Computed values

Sb2RuFeO6 (space group No. 8); HSEsol; largest atomic spin magnetic moment: 4.206 Bohr magnetons